First-principles data

Task: estimate the r²SCAN result for Be2MgSe3 (space group Cc).
Answer: root-mean-square displacement of Mg along one axis at 0 K 0.058 Å, root-mean-square displacement of Be along one axis at 0 K 0.070 Å and root-mean-square displacement of Se along one axis at 0 K 0.041 Å

Q: What does r²SCAN give for δ-Al3Pd2 (space group P-3m1)?
A: The root-mean-square displacement of Pd along one axis at 0 K is 0.035 Å and the root-mean-square displacement of Al along one axis at 0 K is 0.052 Å.

Task: estimate the r²SCAN result for Ga2SrO4 (space group P2_1/c).
Answer: root-mean-square displacement of Sr along one axis at 0 K 0.042 Å, root-mean-square displacement of Ga along one axis at 0 K 0.039 Å and root-mean-square displacement of O along one axis at 0 K 0.060 Å

Task: estimate the r²SCAN result for Fe3B2 (space group P4/mbm).
Answer: root-mean-square displacement of Fe along one axis at 0 K 0.036 Å and root-mean-square displacement of B along one axis at 0 K 0.056 Å

Q: What does r2SCAN+U give for Mo2Nd2O7 (space group I4_1/a)?
A: The root-mean-square displacement of Nd along one axis at 0 K is 0.035 Å, the root-mean-square displacement of Mo along one axis at 0 K is 0.031 Å and the root-mean-square displacement of O along one axis at 0 K is 0.055 Å.

Task: estimate the r²SCAN result for chlorothionite K2CuSO4Cl2.
Answer: root-mean-square displacement of K along one axis at 0 K 0.065 Å, root-mean-square displacement of Cu along one axis at 0 K 0.055 Å, root-mean-square displacement of S along one axis at 0 K 0.049 Å, root-mean-square displacement of Cl along one axis at 0 K 0.064 Å and root-mean-square displacement of O along one axis at 0 K 0.070 Å

Task: estimate the r²SCAN result for Ba2ScRuO6 (space group Fm-3m).
Answer: root-mean-square displacement of Ba along one axis at 0 K 0.034 Å, root-mean-square displacement of Sc along one axis at 0 K 0.040 Å, root-mean-square displacement of Ru along one axis at 0 K 0.028 Å and root-mean-square displacement of O along one axis at 0 K 0.057 Å

Task: estimate the r2SCAN+rVV10 result for Bi2Mg2Eu (space group P-3m1).
Answer: root-mean-square displacement of Eu along one axis at 0 K 0.041 Å, root-mean-square displacement of Mg along one axis at 0 K 0.062 Å and root-mean-square displacement of Bi along one axis at 0 K 0.036 Å

Q: What does r2SCAN+U give for Li2MnSiO4 (space group Pc)?
A: The root-mean-square displacement of Li along one axis at 0 K is 0.080 Å, the root-mean-square displacement of Mn along one axis at 0 K is 0.045 Å, the root-mean-square displacement of Si along one axis at 0 K is 0.042 Å and the root-mean-square displacement of O along one axis at 0 K is 0.056 Å.

Task: estimate the r²SCAN result for ordered ZnSe0.5S0.5 (space group P3m1).
Answer: root-mean-square displacement of Zn along one axis at 0 K 0.048 Å, root-mean-square displacement of Se along one axis at 0 K 0.041 Å and root-mean-square displacement of S along one axis at 0 K 0.050 Å

Task: estimate the r²SCAN result for CuAu-ordered InCuS2 (space group P-4m2).
Answer: root-mean-square displacement of Cu along one axis at 0 K 0.055 Å, root-mean-square displacement of In along one axis at 0 K 0.041 Å and root-mean-square displacement of S along one axis at 0 K 0.051 Å

Q: What does r²SCAN give for Zr2Ag3F14 (space group P-1)?
A: The root-mean-square displacement of Ag along one axis at 0 K is 0.040 Å, the root-mean-square displacement of Zr along one axis at 0 K is 0.036 Å and the root-mean-square displacement of F along one axis at 0 K is 0.074 Å.

Q: What does r2SCAN+U give for Ni(VO)2(PO4)2 (space group P21/c)?
A: The root-mean-square displacement of Ni along one axis at 0 K is 0.040 Å, the root-mean-square displacement of V along one axis at 0 K is 0.037 Å, the root-mean-square displacement of P along one axis at 0 K is 0.038 Å and the root-mean-square displacement of O along one axis at 0 K is 0.057 Å.

Q: What does r2SCAN+U give for cubic spinel Cr2CdO4?
A: The root-mean-square displacement of Cd along one axis at 0 K is 0.036 Å, the root-mean-square displacement of Cr along one axis at 0 K is 0.036 Å and the root-mean-square displacement of O along one axis at 0 K is 0.051 Å.

Task: estimate the r²SCAN result for AgZnF6 (space group P-31c).
Answer: root-mean-square displacement of Ag along one axis at 0 K 0.035 Å, root-mean-square displacement of Zn along one axis at 0 K 0.043 Å and root-mean-square displacement of F along one axis at 0 K 0.066 Å

Q: What does r²SCAN give for K5Hf2F13 (space group C2/m)?
A: The root-mean-square displacement of K along one axis at 0 K is 0.060 Å, the root-mean-square displacement of Hf along one axis at 0 K is 0.033 Å and the root-mean-square displacement of F along one axis at 0 K is 0.068 Å.

Q: What does r²SCAN give for Zr5Sb4 (space group P63/mcm)?
A: The root-mean-square displacement of Zr along one axis at 0 K is 0.039 Å and the root-mean-square displacement of Sb along one axis at 0 K is 0.035 Å.

Task: estimate the r2SCAN+rVV10 result for Ba2TiSe4 (space group P21/m).
Answer: root-mean-square displacement of Ba along one axis at 0 K 0.043 Å, root-mean-square displacement of Ti along one axis at 0 K 0.044 Å and root-mean-square displacement of Se along one axis at 0 K 0.049 Å

Q: What does r²SCAN give for Ti11Se4 (space group C2/m)?
A: The root-mean-square displacement of Ti along one axis at 0 K is 0.043 Å and the root-mean-square displacement of Se along one axis at 0 K is 0.036 Å.

Task: estimate the r²SCAN result for Sc4C3 (space group I-43d).
Answer: root-mean-square displacement of Sc along one axis at 0 K 0.041 Å and root-mean-square displacement of C along one axis at 0 K 0.061 Å

Q: What does r²SCAN give for Li2CN2 (space group I4/mmm)?
A: The root-mean-square displacement of Li along one axis at 0 K is 0.084 Å, the root-mean-square displacement of C along one axis at 0 K is 0.060 Å and the root-mean-square displacement of N along one axis at 0 K is 0.066 Å.

Task: estimate the r2SCAN+rVV10 result for CrTeSe4 (space group P2/m).
Answer: root-mean-square displacement of Cr along one axis at 0 K 0.043 Å, root-mean-square displacement of Te along one axis at 0 K 0.038 Å and root-mean-square displacement of Se along one axis at 0 K 0.043 Å

Q: What does r²SCAN give for Ta2S3 (space group P6_322)?
A: The root-mean-square displacement of Ta along one axis at 0 K is 0.027 Å and the root-mean-square displacement of S along one axis at 0 K is 0.043 Å.

Task: estimate the r²SCAN result for CdK2P2O7 (space group C2/c).
Answer: root-mean-square displacement of K along one axis at 0 K 0.061 Å, root-mean-square displacement of Cd along one axis at 0 K 0.038 Å, root-mean-square displacement of P along one axis at 0 K 0.043 Å and root-mean-square displacement of O along one axis at 0 K 0.063 Å